DFT results

rVV10 gives a sheet of GaSe a calculated bandgap of 1.93 eV.
PBE+D3(BJ) predicts that a sheet of MoSeTe (parallel-stacked bilayer, Te on top of Mo) has a calculated bandgap of 0.72 eV.